At the r2SCAN level, NaBe2GaF8 (C2/m) shows a formation energy of -3.20 eV/atom.

According to r2SCAN+rVV10, C10H10N2O8 (P-1, triclinic) has a formation energy of -0.61 eV/atom.